Within HSE06 hybrid DFT, Al on Y's site next to Al on Y's site in cubic Y2O3 (space group Ia-3) (charge -1, spin 1/2, on the Y site with 6 O at a mean 2.28 Å and the Y site with 6 O at a mean 2.28 Å, about C1 symmetry, nucleus: Y with 6 O at 2.23 to 2.39 Å, 3.76 Å from the atom with the most spin) (remark: hardly checked against measurements for such a metal; the orbital term is left out, and may be large; the isotropic part lacks core polarization) is found to have a ⁸⁹Y HFC principal value (smallest in magnitude) of -36.8 MHz, a ⁸⁹Y principal hyperfine coupling constant (intermediate in magnitude) of -38.2 MHz and a largest-magnitude principal value of the ⁸⁹Y hyperfine tensor of -49.9 MHz.

Within HSE06 hybrid DFT, a substitutional Y impurity at the Al site next to the Al vacancy (Y_Al–V_Al) in wurtzite aluminum nitride (charge 0, spin 3/2, about Cs symmetry, nucleus: Y with 5 N at 2.15 to 2.61 Å, part of the defect, 4.28 Å from the atom with the most spin) (remark: the isotropic part lacks core polarization) is found to have a ⁸⁹Y HFC principal value (smallest in magnitude) of 0.78 MHz, a ⁸⁹Y principal hyperfine coupling constant (intermediate in magnitude) of 2.51 MHz and a largest-magnitude principal value of the ⁸⁹Y hyperfine tensor of 2.53 MHz.

La on Zr's site next to Y on Zr's site in monoclinic ZrO2 (space group P21/c) (charge -1, spin 1/2, about C1 symmetry, nucleus: Y with 7 O at 2.16 to 2.48 Å, part of the defect, 2.17 Å from the atom with the most spin) was studied in HSE06 hybrid DFT (remark: this charge is never the stable one; the isotropic part lacks core polarization), where its ⁸⁹Y HFC principal value (smallest in magnitude) equals 7.03 MHz, its ⁸⁹Y principal hyperfine coupling constant (intermediate in magnitude) equals 8.30 MHz and its largest-magnitude principal value of the ⁸⁹Y hyperfine tensor equals 8.83 MHz.

Y on Zr's site next to a vacancy of O in HfZrO4 (space group Pc) (polar orthorhombic phase, Hf and Zr in alternate (001) planes, charge +2, spin 1/2, on the O site with 1 Hf and 2 Zr at a mean 2.11 Å, about C1 symmetry, nucleus: Y with 7 O at 2.18 to 2.79 Å, part of the defect, 2.35 Å from the atom with the most spin) was studied in HSE06 hybrid DFT (remark: the isotropic part lacks core polarization), where its ⁸⁹Y HFC principal value (smallest in magnitude) equals -0.46 MHz, its ⁸⁹Y principal hyperfine coupling constant (intermediate in magnitude) equals 1.50 MHz and its largest-magnitude principal value of the ⁸⁹Y hyperfine tensor equals 1.52 MHz.

Within HSE06 hybrid DFT, a substitutional Y impurity at the Hf site next to a substitutional Y impurity at the Hf site (Y_Hf–Y_Hf) in m-hafnium oxide (charge -1, spin 1/2, about C1 symmetry, nucleus: Y with 7 O at 2.17 to 2.31 Å, part of the defect, 2.26 Å from the atom with the most spin) (remark: a lower, rearranged state exists; the isotropic part lacks core polarization) is found to have a ⁸⁹Y HFC principal value (smallest in magnitude) of 3.40 MHz, a ⁸⁹Y principal hyperfine coupling constant (intermediate in magnitude) of 4.09 MHz and a largest-magnitude principal value of the ⁸⁹Y hyperfine tensor of 4.49 MHz.